PBEsol (partly with r2SCAN force constants) + T-matrix and Boltzmann transport predicts that a silver atom occupying a silicon lattice site in 4H-silicon carbide in P6_3mc, hexagonal (4H structure, hexagonal Si lattice site, charge-neutral, spin moment 3 μB per defect, 1×10²⁰ defects per cm³, orientation-averaged) (remark: the same calculation in r2SCAN missed its lab check; leaves out scattering by the defect's spin or reorientation; from a small supercell, whose images affect the defect strongly) has a reduction in lattice thermal conductivity at 300 K of 65 % and a thermal resistivity increment ΔW (300 K) of 4.3 m K/kW.
HSE06 (partly with r2SCAN force constants) + T-matrix and Boltzmann transport predicts that a nitrogen substitutional in cubic diamond (carbon) (charge state q = 0, spin S = 1/2, defect density 1×10²⁰ cm⁻³) (remark: the same calculation in r2SCAN missed its lab check; leaves out scattering by the defect's spin or reorientation; from a small supercell, whose images affect the defect strongly) has a reduction in lattice thermal conductivity at 300 K of 53 % and a thermal resistivity increment ΔW (300 K) of 0.42 m K/kW.